We ran HSEsol on the (111) surface of ceria (CeO2) in Fm-3m (9.3 Å film) and found that its calculated band gap is 3.55 eV. When bulk CeO2 (Fm-3m) is measured, the band gap is 3.2 eV (approximate value).